DFT results

| formula | space group | case | theory | remark | result |
|---|---|---|---|---|---|
| CsInBr3(010) surface | P-1 | film thickness 15.0 Å | HISS | - | calculated band gap 4.12 eV |
| PtPdNi3 | C2/m | Ag_{Pd}, 1 of 6 replaced | DFT-PBEsol | - | energy of substitution 0.48 eV |
| Ag4AlIn3Se8 | C2 | - | DFT-r2SCAN | - | electron band mass 0.09 m₀ |
| CaLa4Zn5(110) surface | P4/mmm | film thickness 10.4 Å | r²SCAN+rVV10 | - | WF 3.00 eV |
| Y2IrNi3 | R-3m | neutral Ni-on-Y antisite, 24-atom cell, from the pure elements | DFT-r2SCAN | - | formation enthalpy 1.49 eV |
| YTlSeTe(11-20) surface | P-6m2 | film thickness 6.3 Å | HSEsol | - | valence band maximum below the vacuum level 4.75 eV |
| AsTeS2 | P1 | I_{S} (site 1 of 4), doped with 25% iodine | HSE06+D3(BJ) | - | calculated HOMO-LUMO gap 0.000 eV |
| Ta2Nb3Ru5 | P2/m | Pb_{Ta}, 1 of 6 replaced | DFT-r2SCAN | - | density of states within about 0.4 eV of the Fermi energy 0.567 states/eV per atom |
| Pt5PdCu4 | P4/mmm | (110) surface, 5.8 Å film | DFT-r2SCAN | doubtful | density of states within about 0.2 eV of the Fermi energy 1.191 states/eV per atom |
| MoZnInF6(11-20) surface | P312 | film thickness 11.0 Å | r²SCAN+rVV10 | - | largest single-site spin moment (m_max) 1.952 Bohr magnetons |
| SrTaIr | P4/nmm | (100) surface, 11.3 Å film | DFT-HSE06 | - | calculated band gap 0.00 eV |
| BaMgLaRuO6 | I-4 | Cs substituting for Ba, 1 in 4 | DFT-PBEsol | not the ground state | cell spin magnetic moment 11 Bohr magnetons; largest single-site spin moment (m_max) 1.434 Bohr magnetons |
| KCuFCl2 | I4/mcm | (100) surface, 10.5 Å film | DFT-r2SCAN | - | calculated band gap 0.00 eV |
| MnGa3 | Fmmm | - | DFT-PBEsol | doubtful: two programs disagree under PBEsol | bulk modulus 108 GPa |
| HfTiS2Se2 | - | sheet | DFT-r2SCAN | - | valence band maximum below the vacuum level 5.86 eV |
| Mg5Y(101) surface | P4/mmm | film thickness 6.7 Å | HISS | doubtful: it includes the strain energy of another functional's geometry | surface energy 0.90 J m-2 |